Al3Sc (Pm-3m), slip by 1/2[1-10] on (111), between atomic planes 2.34 Å apart, under 2% tensile biaxial strain in the plane / r²SCAN (remark: not checked against measurements) / unstable stacking fault energy (also relaxed sideways) 718 mJ/m² / fraction of the slip at the energy's maximum (also relaxed sideways) 0.76
silicon (Si) (Fd$\bar{3}$m), slip by 1/2[1$\bar{1}$0] on the (111) plane, shuffle set, 2% biaxial compressive strain in the slip plane / PBEsol on r2SCAN geometries (remark: not checked against measurements) / unstable stacking fault energy (also relaxed sideways) 1273 mJ/m²
gallium phosphide (GaP) (F$\bar{4}$3m), slip by 1/2[1$\bar{1}$0] on the (111) plane, shuffle-set slip / r²SCAN (remark: not checked against measurements) / unstable stacking fault energy (also relaxed sideways) 1470 mJ/m² / fraction of the slip at the energy's maximum (also relaxed sideways) 0.5
gallium antimonide (GaSb) (F$\bar{4}$3m), slip by 1/2[110] on the (001) plane, interplanar spacing 1.53 Å at the slip plane / HSE06 on r2SCAN geometries (remark: not checked against measurements) / unstable stacking fault energy (relaxed only along the normal) 1675 mJ/m²
zinc sulphide (ZnS) (P6$_{3}$mc), slip by 1/3[2$\bar{1}$$\bar{1}$0] on the (0001) plane, shuffle-set slip / HSE06 on r2SCAN geometries (remark: not checked against measurements) / unstable stacking fault energy (also relaxed sideways) 855 mJ/m²
Y (P63/mmc), slip by 1/3[-12-10] on (10-11) / RPBE on r2SCAN geometries (remark: not checked against measurements) / unstable stacking fault energy (relaxed only along the normal) 420 mJ/m²
indium phosphide (InP) (F$\bar{4}$3m), slip by 1/6[11$\bar{2}$] on the (111) plane, glide-type plane, not shuffle / PBEsol on r2SCAN geometries (remark: not checked against measurements) / unstable stacking fault energy (relaxed only along the normal) 1105 mJ/m² / fault energy after the whole slip (relaxed only along the normal) 23.1 mJ/m²
hafnium carbide (HfC) (Fm$\bar{3}$m), slip by 1/2[110] on the (001) plane / PBEsol on r2SCAN geometries (remark: not checked against measurements) / unstable stacking fault energy (relaxed only along the normal) 3215 mJ/m²